Compound	Case	Theory	Remark	Result
Q³ α-cristobalite SiO2(101) surface (4.9 SiOH nm⁻²)	band of the torsion of OH bonded to Si (one mode per cell) at the reacting site before the step O-HfI3* + NH3 → O-HfI2(NH2)* + HI (earlier: HfI4 binds at O-H and loses I as HI), 1.6 nm² surface cell	r2SCAN+rVV10	not checked against measurements	infrared intensity (per cell, field normal to the surface) 0.1 km/mol
β-Si3N4(0001) surface terminated with 6.0 NH2 and 6.0 NH per nm²	band of the bend of NH bonded to two Si (mixed with the bend of CH bonded to two C and Ru; 2 modes per cell) at the reacting site after the step N-H* + Ru(EtCp)(dmpd) → N-Ru(EtCp)* + Hdmpd (dmpd = 2,4-dimethylpentadienyl), 1.5 nm² surface cell	DFT (PBEsol)	not checked against measurements; the product may have lower forms; rough, from few k-points	infrared intensity (per cell, summed over both in-plane directions) 190 km/mol